Simulation summary

crystal  system  method  remark  result
reaction Ru(Cp)* + O* → Ru(cyclo[CCHCHCHCH])* + OH* on Ru(10-11)  -  rev-vdW-DF2  this method puts whole depositions too far uphill  reaction energy (each species adsorbed separately) 0.44 eV
the reaction CCH2CH2C* → 2 CH2C* on Ir(111)  -  RPBE//rev-vdW-DF2  not checked against measurements  reaction energy (each species adsorbed separately) 0.15 eV
CH₃CH(CH₃)CH₃* → CH₃CH(CH₂)CH₃* + H* on the Al-terminated Al₃Ti(110) surface  -  r²SCAN+rVV10//rev-vdW-DF2  not checked against measurements  reaction energy (each species adsorbed separately) 0.61 eV
the reaction HCl* → Cl* + H* on Mo/Si-terminated tetragonal MoSi2(110)  -  RPBE//rev-vdW-DF2  not checked against measurements  reaction energy (each species adsorbed separately) -1.10 eV
amorphous Al₂O₃ with 7.2 OH per 100 Å² of surface  reaction BuNH2* → BuNH2 at a full inhibitor layer of butylamine (bound by BuNH2 + OH* → C4H10N* + H2O; 3.6 per nm²), 1.11 nm² cell  rev-vdW-DF2//r²SCAN+rVV10  r2SCAN+rVV10 missed its lab check on layers' densities and losses; one patch of a glass that a learned potential made; the gaseous product is hardly bound there; the slab has a lower form  reaction energy (to the adsorbed products) 0.83 eV
methylated amorphous SiO₂ with 2.8 Si-CH₃/nm² and 1.4 OH/nm² (model of SiOCH)  reaction O-[C3H9Si]* + Hf(NMe2)4 → O-Hf(NMe2)3* + [C3H9Si]NMe2 (Hf(NMe2)4 = tetrakis(dimethylamido)hafnium) at a full inhibitor layer of (dimethylamino)trimethylsilane (bound by SiMe3(NMe2) + H* → SiC3H9* + C2H7N; 0.7 per nm²), 1.45 nm² cell  optB88-vdW//r²SCAN+rVV10  not checked against measurements; one patch of a glass that a learned potential made; the slab may have a lower form  reaction energy (from the separated reactants to the adsorbed products) -0.99 eV; reaction energy (from the separated reactants to the separated products) -0.66 eV
a-SiCN:H with 39 at.% H (modeled as Si₃₆N₂₂C₂₈H₅₄)  reaction Si-C + HF → Si-F + H-C of one molecule with one Si-C bond, at one 1.91 Å bond picked as typical, with the attacked Si bonded to 1 N and 3 C, and the leaving C to 4 Si at angles of 99°, 102° and 108° to the bond  r²SCAN+rVV10  this method missed its lab check on reaction energies; the glass is a bond-switching model  reaction energy (from the free gas and the empty glass, negative if favourable) -0.57 eV
reaction Al(N(CH3)2)(CH3)* → Al(N(CH3)2)* + CH3* on Al/Sc-terminated Al3Sc(111)  -  r²SCAN+rVV10//rev-vdW-DF2  this method puts whole depositions too far uphill  reaction energy (each species adsorbed separately) 0.54 eV
Si₀.₅Ge₀.₅(100) (2×1) reconstruction with one H on each atom of the dimers  etch step (*Ge)2(*SiH)GeH + F2(g) → (*Ge)(*SiH)GeHF + *GeF (F2 breaking the Ge-Ge back bond), 1.22 nm² cell  ωB97M-V//r²SCAN+rVV10  not checked against measurements; one random arrangement of the alloy  reaction energy (from the separated reactants to the product) -5.55 eV
reaction Mo((CH3)3CN)2(N(CH3)2)2* → Mo((CH3)3CN)(N(CH3)2)2* + (CH3)3CN* on Mo(110)  -  optB88-vdW//rev-vdW-DF2  this method puts whole depositions too far uphill  reaction energy (each species adsorbed separately) -1.67 eV
non-crystalline Si₃N₄ with 4.3 surface NH₂ and 4.3 surface NH per square nanometer  reaction N-H* + HfCl4 → N-HfCl3* + HCl at a full inhibitor layer of benzotriazole (bound by benzotriazole + NH2* → C6H4N3* + NH3; 3.4 per nm²), 1.16 nm² cell  r²SCAN+rVV10  not checked against measurements; its edge-sharing tetrahedra may be unusually reactive; one patch of a glass that a learned potential made; the slab has a lower form  reaction energy (from the separated reactants to the separated products) 0.50 eV
SiH₂Br* → SiH₂* + Br* on the Si-terminated NbSi₂(101̄2) surface  -  RPBE//rev-vdW-DF2  not checked against measurements  reaction energy (each species adsorbed separately) -0.55 eV
decomposition of chemisorbed or physisorbed CH₂C to surface-bound CHC and H on Co/Si-terminated CoSi₂(110)  -  r²SCAN+rVV10//rev-vdW-DF2  not checked against measurements  reaction energy (each species adsorbed separately) 0.14 eV
amorphous HfO₂ with 6.7 OH per 100 Å² of surface  reaction Hf(NMe2)4 → HfC8H24N4(H)* (in which the surface's O-H bond parts, with what it took from the surface in brackets; Hf(NMe2)4 = tetrakis(dimethylamido)hafnium) at a full inhibitor layer of methanethiol (bound by MeSH + OH* → CH3S* + H2O; 3.3 per nm²), 1.19 nm² cell  r²SCAN+rVV10  not checked against measurements; one patch of a glass that a learned potential made  reaction energy (from the separated reactants to the adsorbed products) -1.77 eV
decomposition of chemisorbed or physisorbed CH₃CH(CH₃)CH₃ to surface-bound CH₃CH(CH₂)CH₃ and H on Al/Co-terminated CoAl(110)  -  optB88-vdW//rev-vdW-DF2  not checked against measurements  reaction energy (each species adsorbed separately) 0.00 eV
Rh(111) with 4.0 Cl per nm² on its terrace  etch step *RhCl2 + *Cl → RhCl3(g) (the Rh is an adatom, and takes Cl from the terrace), 0.99 nm² cell  rev-vdW-DF2//r²SCAN+rVV10  not checked against measurements; its electronic state is in doubt; r2SCAN+rVV10's magnetism here may be an artefact  reaction energy (to the adsorbed products, before desorption) 0.20 eV; reaction energy (to the adsorbed product in its lowest form found) -0.04 eV
the reaction CH3C(CH2)(CH3)NH2* → CH3C(CH2)CH3* + NH2* on Cu(111)  -  rev-vdW-DF2  not checked against measurements  reaction energy (each species adsorbed separately) 0.12 eV
organosilica glass (SiCOH) with equimolar CH3 and Si (model composition Si₂₂C₂₂O₃₃H₆₆)  reaction Si-O + NH3 → Si-NH2 + H-O of one molecule with one Si-O bond, at one 1.63 Å bond picked as typical, with the attacked Si bonded to 3 O and 1 C, and the leaving O to 2 Si at an angle of 148° to the bond  r²SCAN on r²SCAN+rVV10 geometries  the same calculation in r2SCAN+rVV10 missed its lab check on reaction energies; the glass is a bond-switching model  reaction energy (from the free gas and the empty glass, negative if favourable) 0.78 eV
the reaction CCN* → C2* + N* on Al-terminated γ-TiAl(110)  -  optB88-vdW//rev-vdW-DF2  not checked against measurements  reaction energy (each species adsorbed separately) -0.96 eV
otherwise clean Ge(001)-2×1  reaction SiCl2* → SiCl* + Cl* (decomposition of an adsorbed fragment; the group's Cl moves to a surface Ge atom that is bonded to its site) bridging neighbouring atoms of two dimers in one row (Ge and Ge), 2.56 nm² cell  RPBE//r²SCAN+rVV10  not checked against measurements  reaction energy 0.15 eV
Co(CH₃CH(CH₂)NC(CH₃)NCH(CH₃)CH₃)* → Co* + CH₃CH(CH₂)NC(CH₃)NCH(CH₃)CH₃* on Co(0001)  -  RPBE//rev-vdW-DF2  this method puts whole depositions too far uphill  reaction energy (each species adsorbed separately) 0.35 eV
the reaction Ta(CH3)3Cl2* + Al(CH3)3* → Al(CH3)3Cl* + Ta(CH3)3Cl* on Al-terminated Al3Ta(110)  -  rev-vdW-DF2  this method puts whole depositions too far uphill; an adsorbed state has a lower form, perhaps behind a barrier  reaction energy (each species adsorbed separately) -1.43 eV
NiAl(110) surface carrying 4.3 Cl atoms per nm² on its terrace  etch step *NiCl + *Cl → NiCl2(g) (the Ni is an adatom, and takes Cl from the terrace), 0.92 nm² cell  RPBE//r²SCAN+rVV10  not checked against measurements  reaction energy (to the adsorbed product in its lowest form found) -0.23 eV
splitting of surface-bound CCCC into 2 surface-bound C2 fragments on silicon-terminated TaSi₂(101̄2)  -  r²SCAN+rVV10//rev-vdW-DF2  not checked against measurements  reaction energy (each species adsorbed separately) 1.22 eV
the reaction Mo(N(CH3)2)3(NH2)* → Mo(N(CH3)2)2(NH2)* + N(CH3)2* on Mo/N-terminated β-Mo2N(001)  -  r²SCAN+rVV10//rev-vdW-DF2  this method puts whole depositions too far uphill  reaction energy (each species adsorbed separately) -0.10 eV
the reaction AlCpI2* → AlI2* + (Cp)* on Al-terminated θ-CuAl2(001)  -  optB88-vdW//rev-vdW-DF2  this method puts whole depositions too far uphill; an adsorbate has partly split  reaction energy (each species adsorbed separately) -0.07 eV
*NH₃ + *O → *NH₂ + *OH on W(110)  -  RPBE//rev-vdW-DF2  not checked against measurements  reaction energy (each species adsorbed separately) 0.57 eV
splitting of chemisorbed SiClOH into adsorbed SiOH and a chlorine adatom on Si-terminated WSi₂(112) with the tetragonal structure  -  r²SCAN+rVV10//rev-vdW-DF2  not checked against measurements  reaction energy (each species adsorbed separately) -0.24 eV
*CH₃N(C)CH₂CN(CH₂)CH₃ + *O → *CH₃N(C)CH₂CN(CH)CH₃ + *OH on Ni(111)  -  RPBE//rev-vdW-DF2  not checked against measurements  reaction energy (each species adsorbed separately) 0.21 eV
OH-terminated a-WO₃ (4.1 OH/nm²) as a model for tungsten native oxide  reaction O-H* + MoCp2H2 → O-MoH2(C5H5)* + CpH (MoCp2H2 = bis(cyclopentadienyl)dihydridomolybdenum), 1.46 nm² cell  r²SCAN+rVV10  not checked against measurements; one patch of a glass that a learned potential made  reaction energy (from the separated reactants to the adsorbed products) -0.77 eV; reaction energy (from the separated reactants to the separated products) 0.59 eV; desorption energy of the gaseous product 1.36 eV
4H-SiC(0001) slab with every top-layer silicon atom terminated by one hydrogen atom  reaction Si-H* + Ru(EtCp)2 → Si-Ru(EtCp)* + EtCpH (Ru(EtCp)2 = bis(ethylcyclopentadienyl)ruthenium), 0.98 nm² cell  optB88-vdW//r²SCAN+rVV10  not checked against measurements; on the hexagonally stacked one of this polytype's two terraces  reaction energy (from the separated reactants to the separated products) 1.43 eV
SiH₄* dissociation to SiH₃* and H* on NiSi(010) with mixed Ni/Si termination (indexed with b < a < c)  -  rev-vdW-DF2  not checked against measurements; a pose with a barely broken bond is lower  reaction energy (each species adsorbed separately) -0.53 eV